Computed values

With PBEsol, we obtain for Ni₅CuAl₆ (Immm) a ρ_calc of 5.181 g/cm³, an average nearest-neighbor distance of 2.428 Å, an a-axis length of 4.939 Å, a unit-cell parameter b of 8.011 Å, a lattice constant c of 8.407 Å and an avg. distance from Cu to its 10 NNs of 2.463 Å.
With HSE06, we obtain for D019 GaFe₃ (P6₃/mmc) ((101̄0) plane strained biaxially by -1.6%) a magnetic moment per atom of 2.2 μB per atom.
With PBEsol, we obtain for orthorhombic nickel germanide ((010) plane strained biaxially by -0.8%) (remark: without LO-TO splitting) a maximum zone-center phonon frequency (no LO-TO splitting) of 284 cm^-1.
With MACE-MPA-0 (machine-learned potential), we obtain for ZrCr2SiC4 (P3m1) (on the lattice of TiCr2SiC4) (remark: without LO-TO splitting) a maximum zone-center phonon frequency (no LO-TO splitting) of 641 cm^-1.
With r²SCAN+rVV10, we obtain for TiNbMoZn (P4mm) (-3% uniaxial strain along [001]) a mean atomic volume of 16 Å³ per atom.
With r²SCAN+D3(BJ), we obtain for SeTe₂ (P1) ((001) plane strained biaxially by -0.5%) a lowest optical phonon frequency at Γ (imaginary shown as negative) of 47.05 cm^-1.
With WC, we obtain for ordered Zr₂In₀.₅Ga₀.₅ (I422) an electronic density of states near the Fermi level (within about 0.2 eV) of 1.035 states/eV per atom.
Calculations on HgAg₂SiSe₄ (Pmn2₁) with MACE-MPA-0 (machine-learned potential) yield a mean atomic volume of 27 Å³ per atom.
Calculations on In₄Sr₃O₉ (R3) (at the lattice parameters of Sr₃Lu₄O₉) with r2SCAN yield a theoretical direct gap Eg,dir of 2.115 eV.
Calculations on Mg6Cu2Pd (P-3m1) with PBEsol yield an E_f of -0.2 eV/atom.
With RPA@r²SCAN, we obtain for Sr₂SBr₂ (R3̄m) an E_f of -2.5 eV/atom.
Calculations on B2NP (I-42d) (+1% uniaxial strain along [100]) with PBEsol (remark: without LO-TO splitting) yield a maximum zone-center phonon frequency (no LO-TO splitting) of 920 cm^-1.
With HSE06, we obtain for Sc3Ag2Zn (P4/mmm) a bulk modulus B of 82 GPa.
Calculations on Cd₂ZnNi₂Pd (I4mm) with rev-vdW-DF2 (remark: doubtful: it includes the strain energy of another functional's geometry) yield an E_f of -0.1 eV/atom.
Calculations on AgAuY (Cmcm) with vdW-DF-cx yield an electronic density of states near the Fermi level (within about 0.2 eV) of 0.599 states/eV per atom.
With WC, we obtain for TlGeSbI₆ (P312) a CBM effective mass of 0.37 m_0.
With PBEsol+SOC, we obtain for dicalcium cuprate (Immm) an electronic density of states near the Fermi level (within about 0.2 eV) of 0.119 states/eV per atom.
Calculations on Mg3CdHg2S6 (C2/m) with PBEsol yield an εs of 9.
With MACE-MPA-0 (machine-learned potential), we obtain for GaRe₅ (Cmmm) (remark: without LO-TO splitting) a maximum zone-center phonon frequency (no LO-TO splitting) of 175 cm^-1.
With PBEsol, we obtain for ordered Cd₀.₂₅Hg₀.₅Zn₀.₂₅Te (Pmm2) a G_VRH of 15.51 GPa, a VRH Young's modulus of 41.54 GPa, a polycrystalline Poisson's ratio ν (Hill average) of 0.339, an aggregate compressional wave velocity VP of 3.035 km/s, a polycrystalline shear wave velocity of 1.497 km/s and a θD^el of 156.5 K.
With HSE06, we obtain for Sn₂YAg (P4/mmm) (remark: doubtful) a ⟨vF⟩ of 7.774 10⁵ m/s.
With TM, we obtain for V₃HfCN₃ (Amm2) (at the lattice parameters of HfNb₃CN₃) a theoretical bandgap of 0.0 eV.
With PBEsol, we obtain for LaScN2 (P3m1) a theoretical bandgap of 0.0 eV.
Calculations on Zr5GeTa2C2 (I4/mmm) with HISS (remark: doubtful: the cell and its end members may not have kept one structure) yield a mixing energy relative to Zr₃TaC and Ge₃TaC in the Pm3̄m structure of -76.37 meV atom⁻¹.